Calculated properties

We ran r²SCAN+rVV10 on one HF molecule in Si$_{52}$N$_{56}$H$_{16}$ supercell representing Si-rich amorphous SiN:H with 13 at% H (most stable site in a single supercell, center 1.1 Å from the nearest unperturbed host atom, shortest guest–host distance d(H–N) = 1.57 Å, static) (remark: the glass is a bond-switching model; for the intact gas, which may also react with the glass) and found that its Bader charge of the molecule is -0.10 e, its bond length in the molecule is 0.999 Å, its largest displacement of an atom of the glass is 2.06 Å and its strain energy of the glass is 0.19 eV.

When tetragonal (P42/nmc) HfO2 with S on 3.12% of the anion sites (stress-free, Hf32O62S2 cell) is calculated with r²SCAN+rVV10 (remark: the tetragonal cell is distorted, and is tetragonal only on average), the mean Bader charge of Hf is 2.72 e, the mean Bader charge of O is -1.37 e and the mean Bader charge of S is -1.19 e.